compound & case & method & remark & result \\
\hline
*CCHCHCHCHC → *CCHCHCHCC + *H over Ir(100) & - & r²SCAN+rVV10//rev-vdW-DF2 & not checked against measurements & Δ$_r$E for separately adsorbed species -0.48 eV \\
amorphous phase of HfSiO$_4$ & reaction Si-O + NH3 → Si-NH2 + H-O of one molecule with one Si-O bond, site selected as typical, Si–O distance 1.62 Å, first shell of 4 O for the attacked Si and 2 Si for the leaving O, Si–O–Si = 138° & r²SCAN+rVV10 & this method missed its lab check on reaction energies; a learned potential made the glass; other bonds change too; the search is unsure in glasses with a metal & reaction energy relative to the gas-phase molecule and the pristine glass (negative = exothermic) 0.62 eV \\
LaF$_3$(0001) facet & ligand transfer F* + MoO2Cl2 → Cl* + MoO2FCl, which hands Cl to a top La atom (originally bonded to 9 F), periodic surface cell, 1.33 nm² in area & r²SCAN+rVV10 & not checked against measurements; other bonds change too & reaction energy from the strongest-bound state located to the separated products 1.51 eV \\
CH$_3$CH$_2$CH$_2$CH$_2$* → CH$_3$CH$_2$CH$_2$CH* + H*, Al/Cu-terminated θ-CuAl$_2$(101) & - & rev-vdW-DF2 & not checked against measurements & Δ$_r$E for separately adsorbed species 0.56 eV \\
the reaction Si2H6* → 2 SiH3* on Mo(321) precovered with 3.6 N(CH3)2 per nm² & 1.11 nm² cell & RPBE//rev-vdW-DF2 & not checked against measurements; an adsorbed state may be short-lived; only a state on top of the layer, and a chemisorbed one may have been missed; it may split as it lands & Δ$_r$E for separately adsorbed species -1.53 eV \\
adsorbed SiH$_3$OCH(CH$_3$)$_2$ splitting into adsorbed CH$_3$CH(CH$_3$)O and SiH$_3$ on the C54-TiSi$_2$(131) slab (Si/Ti-terminated, axes a < b < c) & - & RPBE//rev-vdW-DF2 & not checked against measurements & Δ$_r$E for separately adsorbed species -1.02 eV \\
reaction IrF* → Ir* + F* on Si-terminated IrSi(011) (axes b < a < c) precovered with 5.1 F per nm² & slab area 1.57 × 10⁻¹⁴ cm² per cell & optB88-vdW//rev-vdW-DF2 & this method puts whole depositions too far uphill; the surface itself rearranges; the layer rearranges into a higher form than its reference, and a lower one may exist; an adsorbed state may be short-lived & Δ$_r$E for separately adsorbed species -0.01 eV \\
amorphous Ta$_2$O$_5$ surface bearing 4.7 OH groups per nm² & reaction O-H* + O-Zr(NEtMe)3* → (O)2Zr(NEtMe)2* + HNEtMe (later ligand exchange; following O-H* + Zr(NEtMe)4 → O-Zr(NEtMe)3* + HNEtMe; the grafted Zr is bonded to one O and one OH of the surface), slab model with a 1.27 nm² lateral cell & ωB97M-V//r²SCAN+rVV10 & not checked against measurements; one patch of a glass that a learned potential made & E$_{rxn}$ to the isolated products, best site sampled -0.67 eV \\
bare rutile TiO2(110) & etch step *Ti + *OH + HF(g) → *Ti-F + H2O(g) (HF turning OH into H2O; once the site has reacted with 1 HF), 1.15 nm² cell & ωB97M-V//r²SCAN+rVV10 & not checked against measurements; sensitive to the slab's thickness & reaction energy ΔE = E(separated products) − E(separated reactants) 0.63 eV; minimum ΔE$_{rxn}$ over the sites sampled (separated reactants → separated products) -0.29 eV; reaction energy from the separated reactants to the adsorbed products, before desorption -1.13 eV \\
H transfer to the surface (SiH$_3$CH$_3$* → SiH$_2$CH$_3$* + H*) on the Si-terminated (112) slab of tetragonal WSi$_2$ with a preadsorbed O layer of 12.9 atoms nm⁻² & slab area 1.24 × 10⁻¹⁴ cm² per cell & optB88-vdW//rev-vdW-DF2 & not checked against measurements; the surface itself rearranges; may include a further rebuilding of the surface & Δ$_r$E for separately adsorbed species -0.09 eV \\
amorphous phase of GeSe & reaction Ge-Se + H2 → Ge-H + H-Se of one molecule with one Ge-Se bond, attack on Ge bonded to 2 Se and 1 Ge, at one 2.53 Å bond chosen for a low-energy TS, the leaving Se linking 2 Ge at 99° & r²SCAN+rVV10 & this method missed its lab check on reaction energies; a learned potential made the glass & reaction energy relative to the gas-phase molecule and the pristine glass (negative = exothermic) 0.72 eV \\
α-cristobalite SiO$_2$(101) slab with 4.9 single Si–OH groups per square nanometer of surface & reaction O-SiH2I* + OH → O-SiHI* + H2O (hydrogen abstraction by a radical; following O-H* + SiH2I2 → O-SiH2I* + HI; the grafted Si is bonded to one O of the surface), simulation box cross-sectional area: 1.63 nm2 & HSE06-D3(BJ)//r²SCAN+rVV10 with a CCSD(T) cluster correction & not checked against measurements & reaction energy after byproduct desorption, relative to the separated reactants -1.23 eV; reaction energy from isolated reactants to adsorbed products (before desorption) -1.74 eV; desorption energy of the gas-phase product 0.50 eV \\
otherwise clean Ge(001)-2×1 & reaction SiHCl2* → SiHCl* + Cl* (decomposition of an adsorbed fragment; the group's Cl moves to a surface Ge atom that is bonded to its site, and its Si atom bonds to a surface Ge atom that is bonded to its site) at neighbouring atoms of two dimers in one row (Ge-SiHCl2 and Ge-H), 2.56 nm² cell & RPBE//r²SCAN+rVV10 & not checked against measurements; the reference surface relaxed to a lower form & ΔE to the best-site product found 0.44 eV \\
CH$_2$C(O)CHC(O)O* + O* -> CHC(O)CHC(O)O* + OH* on Pt (111) & - & rev-vdW-DF2 & not checked against measurements & Δ$_r$E for separately adsorbed species 0.34 eV \\
Si0.5Ge0.5(100)-(2×1), with one Cl on each dimer atom & etch step (*Ge)GeCl3 → *GeCl + GeCl2(g) (GeCl2 leaving; once the site has reacted with 2 HCl), at the Ge that starts bonded to Cl at 2.15, Cl at 2.15, Cl at 2.16 and Ge at 2.49 Å, whose 2.15 Å bond breaks, whose 2.49 Å bond breaks, 1.22 nm² cell & HSE06-D3(BJ)//r²SCAN+rVV10 & r2SCAN+rVV10 missed its lab check on desorption; includes the strain of a crowded layer; may include the relief of strain in an etched pit; one random arrangement of the alloy & energy change on reaction to the separated products 0.69 eV; desorption energy of the gas-phase product 0.57 eV \\
Si$_{40}$C$_{44}$H$_{60}$ model of a-SiC:H at 42 at% H & reaction Si-Si + CH3OH → Si-OCH3 + H-Si of one molecule with one Si-Si bond, a 2.4-Å bond chosen so that both the transition state and the product are low in energy, with 3 C and 1 Si on the attacked Si and 3 C and 1 Si on the leaving Si at 96°, 101° and 118° to the bond & r²SCAN on r²SCAN+rVV10 geometries & the same calculation in r2SCAN+rVV10 missed its lab check on reaction energies; the glass is a bond-switching model & reaction energy relative to the gas-phase molecule and the pristine glass (negative = exothermic) -0.01 eV \\